crystal & symmetry & system & theory & remark & result \\
\hline
CuO & - & sheet & LDA & - & density of electronic states g(E) within roughly 0.2 eV on either side of the Fermi level 0.436 states/eV per atom \\
Ag2PdH2 & I4/mmm & - & LDA & - & density of electronic states g(E) within roughly 0.2 eV on either side of the Fermi level 0.183 states/eV per atom \\
BaPb & Cmcm & +1.6% biaxial strain in the (001) plane, other dimensions held & rSCAN & - & density of electronic states g(E) within roughly 0.2 eV on either side of the Fermi level 0.369 states/eV per atom \\
rock-salt zinc sulfide & - & - & PBEsol+SOC & doubtful & density of electronic states g(E) within roughly 0.2 eV on either side of the Fermi level 0.133 states/eV per atom \\
Fe3Co2Ni & P4/mmm, tetragonal & - & PBE & - & density of electronic states g(E) within roughly 0.2 eV on either side of the Fermi level 1.066 states/eV per atom; spin polarization near the Fermi level -72.90 %; largest on-site spin moment 2.764 Bohr magnetons \\
ordered MnSe0.5Te0.5 & R3m, rhombohedral & same cell size and shape as Zn2SeTe & PBE & - & density of electronic states g(E) within roughly 0.2 eV on either side of the Fermi level 0.609 states/eV per atom; mean carrier speed at the Fermi energy 2.119 10⁵ m/s; spin polarization near the Fermi level -44.70 %; largest on-site spin moment 4.269 Bohr magnetons \\
VMoSe2Te2 & P-6m2, hexagonal & - & LDA & - & density of electronic states g(E) within roughly 0.2 eV on either side of the Fermi level 0.381 states/eV per atom; spin polarization near the Fermi level -18.15 %; largest on-site spin moment 0.813 Bohr magnetons \\
Pb3C2Ge & P3m1, trigonal & - & RPBE & - & density of electronic states g(E) within roughly 0.2 eV on either side of the Fermi level 0.240 states/eV per atom \\
PtMg2 & Fm-3m, cubic & - & PBE & - & density of electronic states g(E) within roughly 0.2 eV on either side of the Fermi level 0.296 states/eV per atom; mean carrier speed at the Fermi energy 9.598 10⁵ m/s; G_Hill 25.76 GPa; VRH Young's modulus 68.81 GPa; elastic stiffness c11 110.3 GPa; elastic stiffness c12 49.38 GPa \\
CoAgSi2 & Pmc21, orthorhombic & ε_biax = -2% in the (100) plane & r2SCAN & - & density of electronic states g(E) within roughly 0.2 eV on either side of the Fermi level 0.333 states/eV per atom \\
YO & F-43m & -2% biaxial strain in the (110) plane & optB88-vdW & - & density of electronic states g(E) within roughly 0.2 eV on either side of the Fermi level 0.745 states/eV per atom; mean carrier speed at the Fermi energy 3.930 10⁵ m/s \\
TiRuO4 & Cmmm, orthorhombic & ε_biax = -3% in the (100) plane & PBE & - & density of electronic states g(E) within roughly 0.2 eV on either side of the Fermi level 0.505 states/eV per atom; spin polarization near the Fermi level -32.17 %; largest on-site spin moment 0.630 Bohr magnetons; elastic strain energy 37.67 meV per atom; avg. in-plane stress (+ = tension) -20.00 GPa \\